Calculated properties

PBEsol+U gives Zn2BeTeSe2 (space group Cm, monoclinic) (remark: doubtful: it includes the strain energy of another functional's geometry) a mixing enthalpy with respect to P3m1 BeZn2Te3 and P3m1 BeZn2Se3 of 17.21 meV atom⁻¹.